{"compound": "KMo5O13 (potassium molybdenum oxide)", "space_group": "P2_1, #4", "method": "r²SCAN+U", "formation energy per atom [eV per atom]": -1.99}
{"compound": "Cs2FI", "space_group": "P4/nmm, #129", "method": "r²SCAN+rVV10", "formation energy per atom [eV per atom]": -2.35}
{"compound": "RuRhPd2", "space_group": "R3m", "method": "r2SCAN meta-GGA", "formation energy per atom [eV per atom]": 0.07}
{"compound": "YFe2SiP", "space_group": "I4mm", "method": "r2SCAN meta-GGA", "formation energy per atom [eV per atom]": -0.74}
{"compound": "CrN4Na2P", "space_group": "I-4, #82", "method": "r2SCAN meta-GGA", "formation energy per atom [eV per atom]": -0.61}
{"compound": "Rb2InPuCl6", "space_group": "P21/c", "method": "r²SCAN+U", "formation energy per atom [eV per atom]": -2.08}
{"compound": "Ti5Ni7", "space_group": "P-3m1", "method": "r2SCAN meta-GGA", "formation energy per atom [eV per atom]": -0.34}
{"compound": "intermetallic MgNi2Al3", "space_group": "P4/mmm, #123", "method": "r2SCAN meta-GGA", "formation energy per atom [eV per atom]": -0.43}
{"compound": "LiNiPdF6 (lithium nickel palladium fluoride)", "space_group": "P4_2nm, #102", "method": "r²SCAN+U", "formation energy per atom [eV per atom]": -2.14}
{"compound": "Ti2MoZn", "space_group": "Fm-3m", "method": "r2SCAN meta-GGA", "formation energy per atom [eV per atom]": -0.18}
{"compound": "YbAgMo2O8", "space_group": "I-4", "method": "r2SCAN meta-GGA", "formation energy per atom [eV per atom]": -2.23}
{"compound": "WRh6Sb (tungsten rhodium antimonide)", "space_group": "P4/mmm, #123", "method": "r2SCAN meta-GGA", "formation energy per atom [eV per atom]": -0.30}